Calculated properties

r2SCAN+rVV10 predicts that the reaction O-Mn(C5H5)* + H2S → O-Mn(SH)* + CpH (co-reactant's ligand exchange; following O-H* + MnCp2 → O-Mn(C5H5)* + CpH; the grafted Mn is bonded to one O and one OH of the surface) on α-cristobalite SiO₂(101) with single silanols (one OH per surface Si) at 4.9 per nm² (1.63 nm² supercell) (remark: this method missed its lab check on barriers; the reference surface isn't in its lowest form; the reference surface relaxed to a lower form) has an activation energy from the adsorbed state of 0.37 eV, an ETS − E(separated reactants) of -0.15 eV, a reverse barrier from the adsorbed products of 0.77 eV and an effective energy barrier including the desorption step (largest climb from any state to any later state) of 0.82 eV.